Calculations on Sr2Ru2CP2 [C2/m] with optB88-vdW yield an average DOS within approximately ±0.2 eV of the Fermi level of 0.509 states/eV per atom.
With r²SCAN, we obtain for Ba₂Cl₂CuO₂ [I4/mmm, tetragonal] (in the Sr₂CuO₂Cl₂ lattice) an average DOS within approximately ±0.2 eV of the Fermi level of 0.114 states/eV per atom.
Calculations on La2AsBi [P4/mmm] with HSE06 yield an average DOS within approximately ±0.2 eV of the Fermi level of 0.055 states/eV per atom.
Calculations on Bi₂OSc₂ [P4/mmm, tetragonal] (under 8 GPa) with HSE06 yield an average DOS within approximately ±0.2 eV of the Fermi level of 0.362 states/eV per atom.
With SOGGA, we obtain for Au₄Cd₃Ti₂ [P-3m1, trigonal] an average DOS within approximately ±0.2 eV of the Fermi level of 0.637 states/eV per atom.
With PBEsol+SOC, we obtain for GeNiSn₂Sr [I4mm, tetragonal] an average DOS within approximately ±0.2 eV of the Fermi level of 0.304 states/eV per atom.
With SCAN, we obtain for rutile O₂W [P4₂/mnm, tetragonal] an average DOS within approximately ±0.2 eV of the Fermi level of 0.285 states/eV per atom.
With PBEsol, we obtain for HfSi2 [P6222] an average DOS within approximately ±0.2 eV of the Fermi level of 0.340 states/eV per atom.